First-principles data

a-InGaZnO4 model prepared by cooling at 3 K/ps, O atom (bonded to 2 In and 1 Ga; 2.63 Å from the defect) at interstitial H (charge -1; as H on metal; nearest metals Zn at 1.6 Å, In at 1.8 Å, In at 3.4 Å, In at 3.4 Å and Zn at 3.4 Å) | r2SCAN (remark: not checked against measurements; a learned potential made the glass; usually not the lowest form at this charge; includes a lasting rearrangement of the glass; without the cell's charged background, about 0.2 eV higher per unit of positive charge; with the core hole its sign may differ) | initial-state oxygen 1s core-electron binding energy minus its mean value in the film without defects -0.68 eV | ΔEB(O 1s, initial state) with respect to the same site in the defect-free cell -0.03 eV